crystal	space group	system	functional	remark	result
bare GaN(10-10)	-	surface Ga atom (bonded to 3 N, and to Ru of the adsorbate; 0.3 Å above the adsorbate-free surface's top heavy atom) beside intact adsorbed RuCp2, coverage 1.01 per nm²	r2SCAN ΔSCF on r2SCAN+rVV10 geometries	its lab check passed, but had no case like this; partly dissociated, with a bond stretched by over 18%	Ga 2p3/2 binding energy shift relative to the substrate peak -0.27 eV; Ga 2p3/2 initial-state shift vs. the substrate line -0.07 eV; Ga 2p3/2 core-level shift from the substrate line (final-state part only) -0.20 eV
elementary step MoBr4(ads) + H(ads) → MoBr3(ads) + HBr(ads) on Si-terminated Mo3Si(110) at a precoverage of 14.8 H nm⁻²	-	supercell area of 1.35 nm²	r2SCAN+rVV10//rev-vdW-DF2	the same calculation in rev-vdW-DF2 missed its lab check on clean surfaces' barriers; the barrier may be too high, as the path starts above the reactants' lowest state; the layer rearranges into a higher form than its reference, and a lower one may exist; the clean surface's value is doubtful	transition-state destabilization relative to the clean surface, both energies referenced to the gas (positive = less stable) 0.93 eV
unsupported (100) nanosheet of 7 cation layers taken from cubic rock-salt MgO (Fm-3m)	-	3×3 lateral cell (79 Å²), no adsorbates, 1 substitutional Ba at Mg sites, dopants in the film centre	PBEsol on r2SCAN+rVV10 geometries	not checked against measurements	solution energy (taking up rock-salt BaO and giving off rock-salt MgO) 4.971 eV per Ba; vacuum-level step change abs(ΔE_vac(doped) − ΔE_vac(undoped)) 0.00 eV
rutile germanium oxide	-	Hg at the Ge position (Hg_Ge), global-minimum configuration found for each charge state	HSE	not checked against measurements	defect relaxation volume in charge state -1 at E_F = E_VBM 16.5 Å^3; trace of the relaxation volume tensor for q = -1, E_F at the CBM 8.0 Å^3
product complex of the gas-phase reaction Si(CH3)3(NHSi(CH3)3) + Si(NH2)(OSiH3)3 → Si(CH3)3(NH2) + Si(CH3)3(NHSi(OSiH3)3)	-	singlet; second reactant: a molecular model of an amino group on oxide; surface modeled: silicon oxynitride	PBE0-D3(BJ)//ωB97X-D3(BJ)	not checked against measurements	H_rel (298 K, separated reactants as zero) -44.9 kJ/mol
Ta2C	P-3m1	Zn migration by the vacancy mechanism, on Ta's site, paired with a vacancy of Ta	PBEsol on r2SCAN geometries	not checked against measurements; activation energies built on it missed their lab check	migration energy in the (001) plane 3.60 eV; upper limit on the migration energy for diffusion in all three dimensions 5.53 eV; energy of the highest solute–vacancy exchange transition state above the lowest-energy solute–vacancy pair 1.57 eV
substrate-free HfO2 film with a thickness of 6 cation layers, cut parallel to the (100) plane of the polar Pca21 crystal	-	polar axis along c, 1×2 supercell, clean surfaces, 2 Lu substituting for Hf in the outermost cation layer, 1 O vacancy, both per 51 Å² supercell	PBEsol on r2SCAN+rVV10 geometries	the same calculation in r2SCAN+rVV10 missed its lab check; the doped film is only metastable; the doped film is only metastable with the dopants in the middle; includes a rearrangement of a face with the dopants in the middle	ΔE_seg(Lu) relative to the middle of the film, < 0 if favorable -0.400 eV per Lu
2H-tungsten(IV) selenide	-	missing Se atom complexed with Cl at the Se position (V_Se–Cl_Se), 2H polytype, experimental lattice, charge 0, C1 symmetry	GGA-PBEsol	-	average distance between the defect Cl atom and 3 neighboring W atoms 2.408 Å
zincblende indium monophosphide	F-43m	interstitial H atom complexed with S at the P position (H_i–S_P), charge 0, atom: P with 4 In at 2.53 to 2.57 Å, 3.1 Å from the defect	PBEsol ΔSCF on r2SCAN geometries	such values missed their lab check, which had only other elements; one k-point can split like atoms by about 0.3 eV	P 2p BE shift vs. pristine crystal -0.13 eV
hafnium(IV) silicate (HfSiO4)	I4_1/amd	Ti at the Hf position complexed with P at the Si position (Ti_Hf–P_Si), charge -3, spin 1, about C1 symmetry, nucleus: Hf with 8 O at 2.11 to 2.35 Å, 3.55 Å from the atom with the most spin	PBEsol on HSE06 geometries	-	spin density integrated over the atom's Voronoi cell 0.013 electrons
a Ga dangling bond (backed by three N) near the interface of SiO2 on the polar faces of Al0.25Ga0.75N	-	0.6 Å into the Al0.25Ga0.75N from interface 1, the metal face, (0001), of Al0.25Ga0.75N against SiO2, total charge 0, reaction: among the atoms of Ga-H + NH3, a step that breaks Ga-H, Ga-O and N-H and forms Al-N, Al-H, Ga-O and H-H	r²SCAN	one path at one site in one model; a more direct path may be much lower; the H2 is bound to the site; only H's modes are counted; not checked against measurements	ZPE(TS) − ZPE(initial state), H isotope -0.128 eV; ΔZPE of the forward barrier for D -0.091 eV; zero-point contribution to the barrier of the back reaction with hydrogen -0.014 eV; zero-point contribution to the barrier of the back reaction with deuterium -0.010 eV; zero-point energy correction to the reaction energy, with hydrogen -0.114 eV; reaction-energy shift from zero-point motion for ²H -0.081 eV
Al3Pd2	P-3m1	cleavage along the (10-10) plane, Ni2Al3-type (D5₁₃), separation across a 1.22 Å interlayer gap, leaving Al outermost on one half and Pd plus Al outermost on the other	RPBE on rescaled r2SCAN geometries	not checked against measurements	relaxed cleavage energy (sum over both faces, 1×1 cell) 2.51 J/m²; unrelaxed work of separation (both surfaces combined) 2.74 J/m²; peak cohesive stress in unrelaxed cleavage, approximated by the stress at r2SCAN's peak-stress opening 17.1 GPa
α-cristobalite SiO2(101) with 4.9 single silanols per nm²	-	reaction O-GaMe2* + AcOH → O-GaMe(OAc)* + CH4 (co-reactant's ligand exchange; following O-H* + GaMe3 → O-GaMe2* + CH4; the grafted Ga is bonded to one O and one OH of the surface), 1.63 nm² cell	transition-state theory on rev-vdW-DF2//r2SCAN+rVV10	r2SCAN+rVV10 missed its lab check on barriers	decadic logarithm of the unimolecular rate constant (s⁻¹) for reaction of the adsorbed complex at 300 °C 7.1; decadic logarithm of the unimolecular rate constant (s⁻¹) for reaction of the adsorbed complex at 400 °C 7.9
diamond cubic elemental silicon	-	Pt at a substitutional site complexed with Bi at a substitutional site (Pt_Si–Bi_Si), charge 0, spin 1/2, about Cs symmetry, nucleus: Si with 4 Si at 2.34 to 2.36 Å, 3.61 Å from the atom with the most spin, mean of 2 alike	r2SCAN on HSE06 geometries	the ground state is unsure	spin density integrated over the atom's Voronoi cell 0.021 electrons
gas-phase dissociative ionization e⁻ + GaMe2(nBu) → GaMe(nBu)⁺ + CH3 + 2 e⁻	-	-	CCSD(T)//ωB97X-D3(BJ)	not checked against measurements	thermochemical reaction threshold ΔE(0 K) 8.87 eV
amorphous In-Zn oxide (In:Zn = 1:1)	-	Zn atom (bonded to 4 O; 3.57 Å from the defect) at an O vacancy holding one H (charge +1; as H on metal; the missing O was bonded to 2 In and 2 Zn; nearest metals Zn at 1.9 Å, In at 2.1 Å, In at 2.2 Å, Zn at 2.3 Å and Zn at 3.0 Å)	r²SCAN	not checked against measurements; a learned potential made the glass; without the cell's charged background, about 0.2 eV higher per unit of positive charge; with the core hole its sign may differ	Zn 1s BE shift (initial state only) vs. mean Zn BE of the defect-free film 0.02 eV; initial-state Zn 1s core-level binding energy shift relative to the same atom in the defect-free structure 0.04 eV
amorphous gallium zinc oxide with an atomic Ga:Zn ratio of 2:1	-	O atom (bonded to 2 Ga and 1 Zn; 3.82 Å from the defect) at interstitial H (charge +1; as a hydroxyl; nearest metals Ga at 2.4 Å, Zn at 2.5 Å, Zn at 2.6 Å, Ga at 2.7 Å and Ga at 3.0 Å)	r²SCAN	not checked against measurements; a learned potential made the glass; includes a lasting rearrangement of the glass; without the cell's charged background, about 0.2 eV higher per unit of positive charge; with the core hole its sign may differ	O 1s BE shift (initial state only) vs. mean O BE of the defect-free film -0.30 eV; initial-state O 1s core-level binding energy shift relative to the same atom in the defect-free structure -0.03 eV
SiHCl3* → SiCl3* + H* on a CoSi(100) slab (Co/Si-terminated) with a preadsorbed Cp coverage of 1.9 nm⁻²	-	supercell area of 1.56 nm²	r2SCAN+rVV10//rev-vdW-DF2	the same calculation in rev-vdW-DF2 missed its lab check on clean surfaces' barriers; any barrier to entering the layer is left out; the slab's lower magnetic state isn't used	E_a,app (from the gas-phase reactant) -0.22 eV
α-Al2O3(1-102) hydroxylated to 4.1 terminal OH and 4.1 bridging OH per nm²	-	etch step *Al + *OH + HF(g) + HF(g) → *Al-F + HF(g) + H2O(g) (HF turning OH into H2O, with a second HF as the proton's relay), cell area 1.22 nm²	transition-state theory on RPBE//r2SCAN+rVV10	not checked against measurements; a higher saddle may lie on the way; a lower path may exist; the products lie above the transition state; the saddle covers only a later part of the step	decadic logarithm of the rate coefficient in s⁻¹ for passage over the barrier from the path's initial configuration at 25 °C 5.1; decadic logarithm of the rate coefficient in s⁻¹ for passage over the barrier from the path's initial configuration at 250 °C 8.6; decadic logarithm of the rate coefficient in s⁻¹ for passage over the barrier from the path's initial configuration at 600 °C 10.5
adsorbate-free anatase TiO2(001)	-	etch step CCl4(g) → CCl3 (near the surface, with no covalent bond to it) + Cl (on 1 Ti), with the surface's Ti-O and Ti-O parted, where the CCl3 is held as a cation (CCl4 breaking its C-Cl bond), 1.28 nm² supercell	rev-vdW-DF2//r2SCAN+rVV10	not checked against measurements; the saddle may be that of another motion; the surface is metastable, as it has a lower form	activation barrier relative to the adsorbed state 0.85 eV; ΔE_TS (relative to the separated reactants) 0.37 eV; reverse activation barrier, E_a,rev 0.33 eV; highest overall barrier between any state and a later state on the energy profile 0.85 eV
gas-phase dissociative ionization e⁻ + ZnEt(SMe) → ZnEt + SMe⁺ (rearranged) + 2 e⁻	-	-	PBE0-D3(BJ)//ωB97X-D3(BJ)	not checked against measurements	thermochemical reaction threshold ΔE(0 K) 11.25 eV
reaction SiH3N(CH3)2* → N(CH3)2* + SiH3* on Si-terminated CoSi2(111) precovered with 4.0 (Cp) per nm²	-	supercell area of 1.49 nm²	rev-vdW-DF2	this method missed its lab check on clean surfaces' barriers; an adsorbed state may be short-lived; the layer has a lower arrangement that the search missed; the barrier may be too high, as the path starts above the reactants' lowest state; the barrier may be too low, as DFT didn't follow the whole path	activation barrier relative to the adsorbed reactant 2.50 eV
hafnium zirconate (HfZrO4)	Pc	Y at the Hf position complexed with Ta at the Hf position (Y_Hf–Ta_Hf), polar orthorhombic phase, Hf and Zr in alternate (001) planes, charge +1, spin 1/2, about C1 symmetry, nucleus: Zr with 7 O at 2.04 to 2.26 Å, 3.13 Å from the atom with the most spin	HSE	a lower, rearranged state exists	quadrupolar coupling constant of ⁹¹Zr 21.6 MHz; EFG asymmetry (V_xx − V_yy)/V_zz 0.39; spin density integrated over the atom's Voronoi cell -0.008 electrons; local s-channel spin population (PAW-sphere projection) -0.001 electrons; atomic d spin population ρ_d (PAW sphere) -0.005 electrons
aqueous-phase attack of the OH⁻ ion that cleaves the Si–N bond of SiF3-NHSiH3 (a cluster representing silicon nitride)	-	no added explicit water, 1 mol L⁻¹ etchant, associative reaction path	ωB97M-V/SMD//B3LYP-D4	this method missed its lab check; with so few waters the separated reactants lie too high, so the etchant seems too reactive	G(reactant complex) − G(separated reactants) at 25 °C -44.6 kJ/mol; G_rel of the Si–O bond-forming, H-transfer transition state TS1 (25 °C, zero at separated reactants) 7.8 kJ/mol; ΔG of the adduct intermediate with respect to the separate reactants at 25 °C -130.9 kJ/mol; Gibbs energy of the Si–N cleavage/H-transfer transition state TS2 at 25 °C relative to the reactants at infinite separation -13.2 kJ/mol; G(product complex) − G(separated reactants) at 25 °C -103.7 kJ/mol